formula	symmetry	case	functional	remark	result
NF₃ adsorbed on silicon (100)-(2×1) terminated with one F per dimer atom	-	not dissociated, surface concentration 0.85E14 cm-2	RPBE-D3//r2SCAN+rVV10	not checked against measurements; at best metastable, as a reacted form is lower in r2SCAN+rVV10	adsorbate binding energy Eb (more negative = stronger binding) -0.04 eV
a-HfO₂/ML-WSe₂	-	added Cl atom (bonded to 1 Hf at 2.38 Å; 1.2 Å into the amorphous HfO2 from the interface) at an O dangling bond (backed by one Hf) with Cl in place of the O (charge 0; 1.2 Å into the amorphous HfO2 from the interface) in a stack	HSE06 on HSE06+D3(BJ) geometries	one small model of the interface	ground-state Cl partial charge from intrinsic atomic orbitals -0.38 e
pristine ruthenium (0001) substrate	-	C atom (bonded to 2 H and 2 C, and to Ru of the surface) of intact adsorbed CpH, adsorbed at a surface density of 0.99 × 10¹⁴ per cm²	r2SCAN on r2SCAN+rVV10 geometries	-	Bader charge on C in the ground state -0.02 e; C Bader charge (core-hole state, incl. hole charge) -1.07 e; adsorbate Bader electron gain in the core-hole state (overstates charge transfer) 0.69
reaction of TaBr₅ with PH₃ to form Ta(PH₂)Br₄ and HBr in the gas phase	-	-	transition-state theory with Eckart tunneling on ωB97M-V//ωB97X-D3(BJ)	this method missed its lab check on rates	log₁₀ of the rate coefficient in cm³ molecule⁻¹ s⁻¹ at 100 °C in the high-pressure limit -26.2; log₁₀ of the rate coefficient in cm³ molecule⁻¹ s⁻¹ at 200 °C in the high-pressure limit -23.5; log₁₀ of the rate coefficient in cm³ molecule⁻¹ s⁻¹ at 300 °C in the high-pressure limit -21.8; log₁₀ of the rate coefficient in cm³ molecule⁻¹ s⁻¹ at 400 °C in the high-pressure limit -20.5
Si₂₂C₂₂O₃₃H₆₆ model of organosilicate glass (SiCOH) with a methyl-to-silicon ratio of 1	-	reaction Si-O + CH3OH → Si-OCH3 + H-O of one molecule with one Si-O bond, at the transition state for one 1.63 Å bond selected for low TS energy, attacked Si coordinated to 3 O and 1 C, leaving O to 2 Si at 132° to that bond	r2SCAN+rVV10	the glass is a bond-switching model; the highest of 2 saddles	imaginary normal-mode frequency with the remainder of the glass matrix immobilized 261 cm⁻¹; Si–O distance (attacked atom to leaving atom) 1.82 Å; distance between the attacked Si and the O of the molecule 1.87 Å; distance between the attacking molecule's oxygen and the transferring hydrogen 1.51 Å; separation between the departing oxygen and the hydrogen being transferred 1.04 Å
clean (110)-oriented InAs surface	-	reaction AsH2C(CH3)3(g) → AsHC(CH3)3* + H* (dissociative adsorption; AsHC(CH3)3 goes to the In atom and H to the As atom) at two bonded surface atoms (bare In and bare As), in-plane supercell area 1.57 nm²	ωB97M-V//r2SCAN+rVV10	not checked against measurements	E_ads before reaction (negative = bound) -1.00 eV; E(product) − E(separated reactants) -0.87 eV
thermal Ir ALD on Ir(111) with [Ir(hfac)(CO)₂] as precursor and B₂H₆ as co-reactant	-	doses: 10 Pa for 2 s then 100 Pa for 10 s, with 5 s purges, hfac: hexafluoroacetylacetonate	a mean-field microkinetic model on optB88-vdW//rev-vdW-DF2 (worse than guessing on published processes)	this model missed its lab check; the model has no sink for the precursor's carbon, so any that stays limits growth; saturation is unsure, as dense layers rebuild the surface; no growth of Ir, with solid B6O favoured; that may be false, as this functional puts deposition too far uphill	net number of Ir atoms deposited per unit area per cycle at 100 °C 0.00 atoms/nm²; net number of Ir atoms deposited per unit area per cycle at 200 °C 0.00 atoms/nm²; net number of Ir atoms deposited per unit area per cycle at 300 °C 0.00 atoms/nm²
hafnium zirconate	Pc	substitutional F on the O site complexed with substitutional Sc on the Hf site, polar orthorhombic phase, Hf and Zr in alternate (001) planes, charge 0, on the O site with 2 Hf at 2.04 to 2.13 Å and 1 Zr at 2.17 Å, atom: Hf with 6 O at 2.02 to 2.23 Å and 1 F at 2.25 Å, 2.3 Å from the defect	r2SCAN meta-GGA	-	ground-state Bader charge of Hf 2.66 e; Hf Bader charge variation ΔQ with respect to the perfect lattice 0.00 e
pristine W(110) slab	-	band of the antisymmetric C-H stretch of CH3 bonded to Si (2 modes per cell) at the reacting site after the step SiMe3(NMe2) → SiMe3* + NMe2*, 1.1 nm² per periodic cell	DFT (PBEsol)	the product may have lower forms	bond length averaged over the stretching bonds 1.103 Å
V_O defect in the interface region of a-La₂O₃ on a-SiO₂	-	layer: amorphous SiO₂, distance from interface 2: 1.5 Å, bonded atoms: 1 La + 2 Si	HISS	one site in one model; includes a wider rearrangement of the stack; not converged with the cell's size; the same calculation in HSE06 missed its lab check	+2/+1 trap level above the valence band edge of amorphous La₂O₃ 2.82 eV; +1/0 trap level above the valence band edge of amorphous La₂O₃ 3.18 eV
reaction of Sc(OH)₂Cl with H₂O to form Sc(OH)₃ and HCl in the gas phase	-	-	ωB97X-D3(BJ)	-	newly formed H–Cl bond distance in product 2 1.28 Å; MBO of the newly formed H–Cl bond in product 2 0.99
non-crystalline In–Ga–Zn oxide with [In]:[Ga]:[Zn] = 2:1:3	-	Zn atom (neighbours O at 1.94, 1.98 and 2.01 Å; H at 1.67 Å; nearest metal Zn at 2.79 Å; 1.67 Å from the defect) at an O vacancy holding one H (charge +1; as H on metal; the missing O was bonded to 1 In and 2 Zn; nearest metals Zn at 1.8 Å, In at 2.0 Å, Zn at 2.6 Å, Zn at 3.4 Å and Zn at 3.4 Å)	HSE06 on r2SCAN geometries	such values missed their lab check; a learned potential made the glass	C_Q(⁶⁷Zn) 25.0 MHz; quadrupolar asymmetry 0.16
cubic nickel	Fm3̄m	free-standing 1.2 nm thick (111) film, 6-layer slab	DFT (PBEsol)	-	relaxed interlayer distance between layers 1 and 2 from the top 1.971 Å; relaxed interlayer distance between layers 2 and 3 from the top 1.999 Å; relaxed interlayer distance between layers 3 and 4 from the top 2.000 Å
one O atom on free-standing monolayer 1H-WSe2 with one Se vacancy in the upper face	-	where it lands from above	r2SCAN+rVV10	-	highest harmonic vibrational frequency of the guest (sheet fixed) 516 cm⁻¹; 2nd highest harmonic vibrational frequency of the guest (sheet fixed) 489 cm⁻¹; wavenumber of the guest's 3rd highest vibration in the harmonic approximation (sheet immobilized) 480 cm⁻¹
amorphous ternary oxide containing indium and zinc in a mole ratio of 1 to 1	-	O atom (bonded to 2 In and 2 Zn; 2.50 Å from the defect) at interstitial H (charge -1; as H on metal; nearest metals Zn at 1.6 Å, Zn at 1.6 Å, In at 2.9 Å, In at 2.9 Å and In at 3.2 Å)	r2SCAN meta-GGA	not checked against measurements; a learned potential made the glass; usually not the lowest form at this charge; includes a lasting rearrangement of the glass; without the cell's charged background, about 0.2 eV higher per unit of positive charge; with the core hole its sign may differ	O 1s binding energy shift without final-state effects, relative to the O average in the defect-free film -0.76 eV; initial-state chemical shift of the O 1s XPS binding energy from the same atom's defect-free value -0.43 eV
ligand-exchange pathway from BHBr₂ + SiH₄ to BH₂Br + SiH₃Br in the gas phase	-	-	ωB97M-V//ωB97X-D3(BJ)	not checked against measurements	ΔH‡(298 K) relative to separated reactants on the singlet surface 66.5 kJ mol⁻¹
otherwise clean 2×2 reconstruction of the InP(111)A face	-	reaction H2(g) + Cl* → H* + HCl(g) (exchange with a surface group; the molecule's H atom bonds to the surface group's Cl atom, and the rest of the molecule stays on the surface) at a surface In atom, P-H at a neighbouring site, 1.80 nm² periodic surface cell	r2SCAN+rVV10	not checked against measurements; the products lie above the transition state; the saddle covers only part of the step	forward barrier from the beginning of the reaction path 0.38 eV; transition state energy with respect to the isolated reactants 0.29 eV; energetic span δE, max(Ej − Ei) with state j after state i, desorption included 1.43 eV
NH₂- and NH-covered beta-phase Si₃N₄(0001) (6.0 and 6.0 per nm², respectively)	-	C atom (in C4H13N2Si; bonded to 2 H, N and C; one of 2 alike) of the adsorbed product of the step N-SiH2(NEt2)* + NH2 → N-SiH(NH2)(NEt2)* + H (earlier: SiH2(NEt2)2 binds at N-H and loses NEt2 as HNEt2), adsorbed at a surface density of 0.67 × 10¹⁴ per cm²	HSE06 ΔSCF on r2SCAN+rVV10 geometries	its lab check passed, but had no case like this; the product may have lower forms	BE(C 1s) relative to E_vac of the surface prior to adsorption (single-line experimental calibration) 289.97 eV
short-circuited Ru(0001)/wurtzite AlN(0001)/Ru(0001) capacitor	-	8 cation planes thick, hcp Ru strained to fit the film, abrupt single-domain model, with 1/3 N removed for each outermost cation at its top interface	TASK on r2SCAN+rVV10 geometries	not checked against measurements; such voltages were far off in lab checks, mostly with the wrong sign	built-in bias from the top-minus-bottom electron barrier difference at zero electric displacement -1.86 V
alpha-quartz silicon(IV) oxide	-	substitutional F on the O site complexed with substitutional S on the O site, net magnetization 1 μB (q = 0), 0 μB (q = -1), metastable geometry for q = -1	HISS	one charge is never the lowest (negative U); one vibration describes it poorly; such barriers missed their lab check, and real ones can be far lower	classical activation energy for electron capture at charge 0, from the CC diagram 0.20 eV; Marcus electron-capture barrier, q = 0 0.00 eV; Marcus barrier for valence-band hole capture by the -1 charge state 1.96 eV
wurtzite CdS (P63mc) with Al on 2.78% of the Cd sites (5.5×10²⁰ cm⁻³)	-	periodic array of neutral dopants, at the undoped r2SCAN+rVV10 lattice, no spin-orbit coupling	HSE06 on r2SCAN geometries	not checked against measurements	Fermi level relative to the conduction band minimum in the rigid-band model of the undoped host with the same number of electrons 0.954 eV; density of states at the Fermi energy for a rigid-band model of the pristine host with equal electron density 1.2e+21 per eV per cm³
monoclinic zirconium(IV) oxide	-	substitutional Sr on the Zr site complexed with a H interstitial defect, charge -1, atom: Sr with 7 O at 2.29 to 2.46 Å, part of the defect	r2SCAN meta-GGA	-	ground-state Bader charge of Sr 1.59 e
F/4H-SiC(0001̄) at a coverage of one F on every surface C site	-	etch step (*Si)3CF + HF(g) → (*Si)2CHF + *SiF (HF breaking the C-Si back bond), A_cell = 0.98 nm²	rev-vdW-DF2//r2SCAN+rVV10	not checked against measurements; on the hexagonally stacked one of this polytype's two terraces; other bonds change too	energy change on forming the product from the separated reactants 2.28 eV
antipolar orthorhombic Pbca Hf₀.₅Zr₀.₅O₂ with a tin cation fraction of 6.25%	-	in-plane lattice fixed to the polar phase's (111) plane at -2% biaxial strain, most stable orientation of this phase, one Hf₁₅Zr₁₅Sn₂O₆₄ special quasirandom structure	HSE06 on r2SCAN+rVV10 geometries	not checked against measurements	highest occupied energy level vs. that of the ferroelectric Pca2_1 film, aligned on the anions -0.13 eV; conduction-band offset relative to the polar Pca21 film (anion-aligned) -0.07 eV
non-crystalline In–Ga–Zn oxide with [In]:[Ga]:[Zn] = 3:2:1	-	In atom (bonded to 6 O; 3.59 Å from the defect) at an O vacancy holding one H (charge +1; as H on metal; the missing O was bonded to 2 In and 1 Ga; nearest metals Ga at 1.8 Å, In at 2.2 Å, In at 2.3 Å, In at 3.6 Å and Ga at 3.7 Å)	r2SCAN meta-GGA	not checked against measurements; a learned potential made the glass; without the cell's charged background, about 0.2 eV higher per unit of positive charge; with the core hole its sign may differ	In 1s binding energy shift without final-state effects, relative to the In average in the defect-free film 0.04 eV; initial-state chemical shift of the In 1s XPS binding energy from the same atom's defect-free value 0.13 eV
A-lanthanum sesquioxide	-	substitutional F on the O site complexed with substitutional Si on the La site, defect charge 0, O site with CN = 4, host d(O–La) = 2.37–2.45 Å	r2SCAN meta-GGA	-	average Bader charge of 2 O atoms 2.3 Å from the defect center -1.55 e; average Bader charge of 2 O atoms 3.0 Å from the defect center -1.40 e; net Bader charge of one oxygen atom located 3.3 Å from the centre of the defect -1.35 e; average Bader charge of 2 La atoms 3.4 Å from the defect center 2.12 e; net Bader charge of one oxygen atom located 3.5 Å from the centre of the defect -1.55 e; net Bader charge of one lanthanum atom located 3.5 Å from the centre of the defect 2.10 e
hexagonal boron nitride	-	substitutional Be on the B site complexed with substitutional Be on the B site, at the measured lattice, charge -1, spin 1/2, about C2 symmetry, nucleus: N with 3 B at 1.43 to 1.47 Å, 2.44 Å from the atom with the most spin, mean of 2 alike	HSE06 hybrid DFT	the sign means little, as η is near 1	e²Qq/h (¹⁴N) -0.42 MHz; η_EFG 0.97
pristine Mo(110) slab	-	band of the antisymmetric C-H stretch of CH3 bonded to C (6 modes per cell) at the reacting site after the step SiH3(NiPr2) → SiH3* + NiPr2*, 1.1 nm² per periodic cell	DFT (PBEsol)	the product may have lower forms	bond length averaged over the stretching bonds 1.103 Å
diffusion of the pair of substitutional Ge and a vacancy on Al sites along the coincidence interface of Al3Sc(111) with O-terminated α-quartz SiO2(0001)	-	3:4 lattice match, 30° rotation, strains of 1.7% and 1.7% in SiO₂	DFT (PBEsol)	the same calculation in r2SCAN missed its lab check; an idealized interface; a lower structure may exist	migration activation energy Ea,m parallel to [101̄] 2.19 eV; migration activation energy Ea,m parallel to [1̄21̄] 2.19 eV; migration barrier along the easiest direction, referenced to bulk 1.04 eV; migration barrier in the easiest direction minus the bulk's, plus the segregation energy -0.89 eV
SiO₂ on the {0001} faces of 4H-SiC (structural model 4)	-	C atom (bonded to 1 C at 1.65 Å and 3 Si at 1.88 to 1.95 Å; 1.2 Å from the defect's centre; 1.3 Å into the 4H-SiC from the interface at the Si face (0001) of 4H-SiC) at a regular C-C bond with added 2 H (charge +2; 0.1 Å into the 4H-SiC from the interface at the Si face (0001) of 4H-SiC) in a stack	PBEsol ΔSCF on HSE06 geometries	atoms' shifts narrowly missed their lab check; one small model of the interface; a bond of the stack has broken; the named bond stays whole, and another breaks	C 1s BE shift vs. the same atom without the defect 1.02 eV; initial-state C 1s binding energy shift relative to the same atom in the defect-free structure 1.07 eV; C 1s ΔBE, final-state part (with defect minus without, same atom) -0.05 eV
baddeleyite-type hafnium(IV) oxide	-	substitutional Zr on the Hf site complexed with a N interstitial defect, charge +3, atom: N with 3 O at 1.40 to 1.44 Å, 1 Zr at 2.36 Å and 2 Hf at 2.82 to 2.85 Å, part of the defect	r2SCAN ΔSCF	such values missed their lab check	N 1s XPS chemical shift vs. N on the O site (q = -1) 9.64 eV; initial-state term of ΔEB(N 1s) (reference: N on the O site, defect charge -1) 8.94 eV; final-state contribution to the N 1s core-level shift relative to N on the O site in charge state -1 0.70 eV
surface reaction Si₃H₈(ad) → SiH₃SiHSiH₃(ad) + H(ad) on the Si termination of C54-TiSi₂(111) in the presence of 8.8 preadsorbed Br atoms per nm²	-	slab cell with a surface area of 1.36 nm²	RPBE//rev-vdW-DF2	the layer has a lower arrangement that the search missed; the surface itself rearranges; counts from the reactant's rearranged layer; the top may be too high, as its layer is in a higher form than the reactant's; the search may have missed a lower arrangement of the layer; may include a further rebuilding of the surface; the layer is metastable	TS energy vs. gas-phase reactant 3.59 eV